{"compound": "low-cristobalite SiO2(101) carrying 4.9 single (Q³) SiOH groups per 100 Å²", "system": "reaction O-Si(NMe2)3* + H2O → O-Si(NMe2)2(OH)* + HNMe2 (co-reactant's ligand exchange; following O-H* + Si(NMe2)4 → O-Si(NMe2)3* + HNMe2; the grafted Si is bonded to one O of the surface), A_cell = 1.63 nm²", "method": "rev-vdW-DF2//r²SCAN+rVV10", "remark": "r2SCAN+rVV10 missed its lab check on barriers", "E_act (adsorbed reactants → TS) [eV]": 1.12, "saddle-point energy relative to the reactant asymptote [eV]": 0.45, "ΔE‡_rev (adsorbed products → TS) [eV]": 1.11}